Formula & System & Method & Remark & Result \\
\hline
short-circuited TiN(111)/Al0.67Sc0.33N(0001)/TiN(111) capacitor with a wurtzite film and Ti-terminated electrodes & 8 cation planes thick, ordered alloy with zigzag chains of the rarer cation, rock-salt TiN strained to fit the film, abrupt single-domain model, with 1/3 N removed and 1/3 O added for each outermost cation at its top interface, polarized toward the top interface & PBEsol with a finer k-mesh on r2SCAN+rVV10 geometries & the same calculation in HSE06 missed its lab check; the electrode is strained by up to 5.6% & electron barrier (interface that the polarization points away from) 0.47 eV; electron barrier (interface that the polarization points toward) 0.65 eV; hole barrier (interface that the polarization points away from) 2.35 eV; hole barrier (interface that the polarization points toward) 2.17 eV \\
polar Pca2_1 Hf0.5Zr0.5O2(001) slab between the (110) faces of two molybdenum electrodes shorted together & 8 cation planes thick, ordered alloy, bcc Mo strained to fit the film, single domain, polarization counted from cubic fluorite, with Si in place of all the outermost cations at its top interface, polarized away from the top interface & RPBE on r2SCAN+rVV10 geometries & the same calculation in HSE06 missed its lab check & electron barrier (interface that the polarization points away from) 1.49 eV \\
polar Pca2_1 ZrO2(001) slab between the (110) faces of two molybdenum electrodes shorted together & 8 cation planes thick, bcc Mo strained to fit the film, abrupt single-domain model, polarization counted from cubic fluorite, with 1/2 O removed and 1/2 N added for each outermost cation at its top interface, polarized toward the top interface & TASK on r2SCAN+rVV10 geometries & the same calculation in HSE06 missed its lab check & electron barrier (interface that the polarization points away from) 1.60 eV; electron barrier (interface that the polarization points toward) 0.75 eV; hole barrier (interface that the polarization points away from) 3.54 eV; hole barrier (interface that the polarization points toward) 4.39 eV \\
w-GaN(0001) capacitor (V(110) electrodes, shorted, V = 0) & 8 cation planes thick, bcc V strained to fit the film, single domain & PBEsol with a finer k-mesh on r2SCAN+rVV10 geometries & the same calculation in HSE06 missed its lab check; an interface reacted; a band edge is near the Fermi level in r2SCAN+rVV10, so carriers may spill into the film; in GaN, electron barriers came out too high and hole barriers too low & electron barrier (interface that the polarization points away from) -0.15 eV; electron barrier (interface that the polarization points toward) 0.90 eV; hole barrier (interface that the polarization points away from) 2.03 eV; hole barrier (interface that the polarization points toward) 0.98 eV \\
a shorted capacitor of polar (Pca21) Hf0.5Zr0.5O2 (111) between Rh(111) electrodes & 6 cation planes thick, ordered alloy, fcc Rh strained to fit the film, abrupt single-domain model, polarization counted from cubic fluorite, with 1/2 H added for each outermost cation at its top interface, polarized away from the top interface & LDA on r2SCAN+rVV10 geometries & the same calculation in HSE06 missed its lab check & electron barrier (interface that the polarization points away from) 1.83 eV; electron barrier (interface that the polarization points toward) 1.85 eV; hole barrier (interface that the polarization points away from) 2.13 eV; hole barrier (interface that the polarization points toward) 2.11 eV \\
polar Pca2_1 Hf0.5Zr0.5O2(001) slab between the O faces of two IrO2(100) electrodes shorted together & 8 cation planes thick, ordered alloy, rutile IrO2 strained to fit the film, abrupt single-domain model, polarization counted from cubic fluorite, with 1/2 O removed and 1/2 F added for each outermost cation at its top interface, polarized toward the top interface & r2SCAN+rVV10 & the same calculation in HSE06 missed its lab check; an electrode reconstructed; the film became distorted at an interface & electron barrier (interface that the polarization points away from) 3.68 eV; electron barrier (interface that the polarization points toward) 1.92 eV; hole barrier (interface that the polarization points away from) 0.92 eV; hole barrier (interface that the polarization points toward) 2.69 eV \\
polar Pca2_1 Hf0.5Zr0.5O2(001) slab between the Ti faces of two TiN(111) electrodes shorted together & 8 cation planes thick, ordered alloy, rock-salt TiN strained to fit the film, single domain, polarization counted from cubic fluorite, with Ge in place of all the outermost cations at its top interface, polarized away from the top interface & LDA on r2SCAN+rVV10 geometries & the same calculation in HSE06 missed its lab check; an interface reacted; the film became distorted at an interface & electron barrier (interface that the polarization points away from) 2.11 eV; electron barrier (interface that the polarization points toward) 0.35 eV; hole barrier (interface that the polarization points away from) 1.91 eV; hole barrier (interface that the polarization points toward) 3.67 eV \\
tetragonal P4mm PbTiO3(001) ferroelectric capacitor with Ir(001) electrodes under short-circuit boundary conditions & 16 cation planes thick, ending in TiO2 below and PbO above, fcc Ir strained to fit the film, abrupt single-domain model, polarized toward the top interface & HSE06 band edges on the r2SCAN+rVV10 line-up & this method missed its lab check & electron barrier (interface that the polarization points away from) 1.20 eV; electron barrier (interface that the polarization points toward) 1.47 eV; hole barrier (interface that the polarization points away from) 1.76 eV; hole barrier (interface that the polarization points toward) 1.49 eV \\